Simulation summary

Calculations on orthorhombic Ba<sub>3</sub>GeO<sub>2</sub>S<sub>3</sub> (No. 35) with MACE-MPA-0 (machine-learned potential) (remark: doubtful: the cell and its end members may not have kept one structure) yield an energy of mixing from Ba3GeO5 and Ba3GeS5 in the P-43m structure of 21.96 meV/atom.